Compound & Symmetry & Method & Result \\
\hline
Fe3ZnGe & R-3m & r2SCAN + spin-orbit coupling & anisotropy constant K -1.09 MJ/m³; magnetocrystalline anisotropy energy -0.16 meV per magnetic atom \\
orthorhombic CoRh$_{5}$Sc$_{6}$ & Cmmm & r2SCAN + spin-orbit coupling & anisotropy constant K 0.0060 MJ/m³; magnetocrystalline anisotropy energy 0.0073 meV per magnetic atom \\
tetragonal CaCoGe$_{2}$Mn & I$\bar{4}$m2 & r2SCAN + spin-orbit coupling & anisotropy constant K 0.47 MJ/m³; magnetocrystalline anisotropy energy 0.13 meV per magnetic atom; anisotropy field B$_{a}$ 3.8 T; magnetic hardness parameter κ 2.47; BH_max limit 19 kJ/m³ \\
tetragonal FeNi$_{6}$Rh & P4/mmm & r2SCAN + spin-orbit coupling & anisotropy constant K -0.92 MJ/m³; magnetocrystalline anisotropy energy -0.074 meV per magnetic atom \\
Ca2AgFeO3Se & P4/nmm & r2SCAN + spin-orbit coupling & anisotropy constant K -0.21 MJ/m³; magnetocrystalline anisotropy energy -0.16 meV per magnetic atom \\
tetragonal Cu$_{8}$Mn & I4/mmm & r2SCAN + spin-orbit coupling & anisotropy constant K 0.12 MJ/m³; magnetocrystalline anisotropy energy 0.077 meV per magnetic atom \\
Fe4Rh2Pd5 & C2/m & r2SCAN + spin-orbit coupling & anisotropy constant K 0.27 MJ/m³; magnetocrystalline anisotropy energy 0.064 meV per magnetic atom; anisotropy field B$_{a}$ 0.54 T \\
Ba2GdNbO6 & I4/m & r2SCAN + spin-orbit coupling & anisotropy constant K -0.016 MJ/m³; magnetocrystalline anisotropy energy -0.015 meV per magnetic atom \\
cubic FeGe$_{2}$ (iron digermanide) & Fm$\bar{3}$m & r2SCAN + spin-orbit coupling & anisotropy constant K 0.49 MJ/m³; magnetocrystalline anisotropy energy 0.15 meV per magnetic atom \\
orthorhombic Fe$_{3}$Ga$_{4}$Sc$_{2}$ & Fmmm & r2SCAN + spin-orbit coupling & anisotropy constant K 0.20 MJ/m³; magnetocrystalline anisotropy energy 0.057 meV per magnetic atom; anisotropy field B$_{a}$ 1.2 T; magnetic hardness parameter κ 1.16; BH_max limit 37 kJ/m³ \\
tetragonal CoZnZr$_{2}$ & P4/mmm & r2SCAN + spin-orbit coupling & anisotropy constant K 0.072 MJ/m³; magnetocrystalline anisotropy energy 0.031 meV per magnetic atom \\
tetragonal FeGa$_{5}$Sc & P4/mmm & r2SCAN + spin-orbit coupling & anisotropy constant K -0.25 MJ/m³; magnetocrystalline anisotropy energy -0.18 meV per magnetic atom \\